DFT results

SiCl4 adsorbed on Ni/Si-terminated NiSi(111) precovered with 1.9 acac per nm², 1.54 nm² cell, acac: acetylacetonate; r2SCAN+rVV10//rev-vdW-DF2 (remark: the same calculation in rev-vdW-DF2 missed its lab check on clean surfaces; the clean surface's cell may differ in width); change in adsorption energy relative to the clean surface (positive = weaker binding): -0.10 eV
O2 adsorbed on the (10-15) face of ruthenium with an existing adlayer of 1.8 EtCp/nm², slab area 1.69 × 10⁻¹⁴ cm² per cell; r2SCAN+rVV10//rev-vdW-DF2 (remark: the same calculation in rev-vdW-DF2 missed its lab check on clean surfaces; an adsorbed state may be short-lived; it may split as it lands; the clean surface's cell may differ in width); change in adsorption energy relative to the clean surface (positive = weaker binding): 0.53 eV
CH3 adsorbed on Co/Si-terminated CoSi(100) precovered with 0.6 iPr-dad per nm², 1.56 nm² cell, iPr-dad: 1,4-diisopropyl-1,4-diazabutadiene; rev-vdW-DF2 (remark: this method missed its lab check on clean surfaces; the clean surface's cell may differ in width); change in adsorption energy relative to the clean surface (positive = weaker binding): -0.02 eV
O2 on the hfac-covered Rh(111) surface (1.3 hfac nm⁻²), 1.57 nm² cell, hfac: hexafluoroacetylacetonate; optB88-vdW//rev-vdW-DF2 (remark: the same calculation in rev-vdW-DF2 missed its lab check on clean surfaces; an adsorbed state may be short-lived; the clean surface's cell may differ in width); change in adsorption energy relative to the clean surface (positive = weaker binding): -0.03 eV
RhCl3 on the Si-terminated RhSi(011) surface (MnP type, axes b < a < c) with a precoverage of 8.2 I per nm², slab area 1.58 × 10⁻¹⁴ cm² per cell; rev-vdW-DF2 (remark: this method missed its lab check on clean surfaces; the layer rearranges into a higher form than its reference, and a lower one may exist; an adsorbed state may be short-lived; it may split as it lands); change in adsorption energy relative to the clean surface (positive = weaker binding): 2.01 eV
SiH3SiH2 adsorbed on Si-terminated TaSi2(10-12) precovered with 11.8 Si per nm², 1.53 nm² cell; r2SCAN+rVV10//rev-vdW-DF2 (remark: the same calculation in rev-vdW-DF2 missed its lab check on clean surfaces; the clean surface was searched harder than the layer); change in adsorption energy relative to the clean surface (positive = weaker binding): 0.46 eV
Zn(C2H5)2 adsorbed on Mo(110) precovered with 5.3 Br per nm², 1.12 nm² cell; RPBE//rev-vdW-DF2 (remark: the same calculation in rev-vdW-DF2 missed its lab check on clean surfaces; the layer rearranges into a higher form than its reference, and a lower one may exist; an adsorbed state may be short-lived; it may split as it lands); change in adsorption energy relative to the clean surface (positive = weaker binding): 1.01 eV
Si2Cl6 adsorbed on Si-terminated PtSi(011) (axes b < a < c) carrying 17.7 preadsorbed Pt per nm², slab area 1.58 × 10⁻¹⁴ cm² per cell; r2SCAN+rVV10//rev-vdW-DF2 (remark: the same calculation in rev-vdW-DF2 missed its lab check on clean surfaces; it binds differently on the clean surface); change in adsorption energy relative to the clean surface (positive = weaker binding): -0.46 eV
MoF5 adsorbed on Si-terminated Mo3Si(110) precovered with 14.8 H per nm², 1.35 nm² cell; RPBE//rev-vdW-DF2 (remark: the same calculation in rev-vdW-DF2 missed its lab check on clean surfaces; the layer rearranges into a higher form than its reference, and a lower one may exist; it may split as it lands; an adsorbed state may be short-lived); change in adsorption energy relative to the clean surface (positive = weaker binding): 0.32 eV
COOH_ad on the iridium (111) facet already bearing Cp ligands at a surface density of 1.9 nm⁻², slab area 1.61 × 10⁻¹⁴ cm² per cell; rev-vdW-DF2 (remark: this method missed its lab check on clean surfaces; the layer has a lower arrangement that the search missed; the clean surface's cell may differ in width); change in adsorption energy relative to the clean surface (positive = weaker binding): 0.00 eV
SiH3Cl adsorbed on a silicon-terminated C54 TiSi2(111) surface already carrying 10.3 CH3 per square nanometer, slab area 1.36 × 10⁻¹⁴ cm² per cell; r2SCAN+rVV10//rev-vdW-DF2 (remark: the same calculation in rev-vdW-DF2 missed its lab check on clean surfaces; the surface itself rearranges; the layer rearranges into a lower form than its reference; a pose with a barely broken bond is lower; an adsorbed state may be short-lived; the layer has a lower arrangement that the search missed; may include a further rebuilding of the surface); change in adsorption energy relative to the clean surface (positive = weaker binding): -0.02 eV
AlH3(N(CH3)3) adsorbed on CoAl(110) terminated by both Al and Co, precovered with 3.3 PF3 per square nanometre, slab area 0.91 × 10⁻¹⁴ cm² per cell; rev-vdW-DF2 (remark: this method missed its lab check on clean surfaces; it may split as it lands); change in adsorption energy relative to the clean surface (positive = weaker binding): 0.01 eV
CoCp(CO)2 adsorbed on Si-terminated CoSi2(111) precovered with 6.1 I per nm², slab area 1.49 × 10⁻¹⁴ cm² per cell; RPBE//rev-vdW-DF2 (remark: the same calculation in rev-vdW-DF2 missed its lab check on clean surfaces; the search may have missed a lower arrangement of the layer; it binds differently on the clean surface); change in adsorption energy relative to the clean surface (positive = weaker binding): 0.12 eV
AlH(CH3)2 adsorbate on Al/Ni-terminated NiAl(110) with a preadsorbed iPr-dad density of 1.2 nm⁻², 1.64 nm² cell, iPr-dad: 1,4-diisopropyl-1,4-diazabutadiene; r2SCAN+rVV10//rev-vdW-DF2 (remark: the same calculation in rev-vdW-DF2 missed its lab check on clean surfaces; the clean surface's cell may differ in width); change in adsorption energy relative to the clean surface (positive = weaker binding): -0.04 eV
Si3H8 adsorbed on Si-terminated tetragonal MoSi2(112) precovered with 3.6 (Cp) per nm², slab area 1.65 × 10⁻¹⁴ cm² per cell; optB88-vdW//rev-vdW-DF2 (remark: the same calculation in rev-vdW-DF2 missed its lab check on clean surfaces; the search may have missed a lower arrangement of the layer; the clean surface's cell may differ in width); change in adsorption energy relative to the clean surface (positive = weaker binding): 0.07 eV
SiH2Cl2 adsorbed on Si-terminated NbSi2(10-12) precovered with 13.7 Si per nm², 1.53 nm² cell; optB88-vdW//rev-vdW-DF2 (remark: the same calculation in rev-vdW-DF2 missed its lab check on clean surfaces; an adsorbed state may be short-lived; the layer has a lower arrangement that the search missed; it binds differently on the clean surface); change in adsorption energy relative to the clean surface (positive = weaker binding): 0.25 eV